DFT results

Task: estimate the DFT-PBEsol result for TiSi2 (P6222) (C40 structure, in shear on (0001) along [-12-10], other stresses relaxed) (remark: past the first instability in r2SCAN).
Answer: τ_true at shear strain γ = 28% 17.1 GPa, τ_true at shear strain γ = 29.8% 17.1 GPa and τ_true at shear strain γ = 31.5% 16.1 GPa

Task: estimate the RPBE result for CuPd (Pm-3m) (under (110)[1-11] shear, all other stress components relaxed) (remark: so low a stress is rough, and there may be a later peak; past the first instability in r2SCAN).
Answer: τ_true at shear strain γ = 14% 0.49 GPa